Simulation summary

Q: What does scalar-relativistic MP2 give for an isolated He⁰–Cs⁰ atom pair (most stable electronic state found, E = 0 for the dissociated atoms) (remark: not checked against measurements; less sure, as one determinant describes the pair poorly)?
A: The pair potential V(r) at r = 0.1 Å is 7346.2 eV.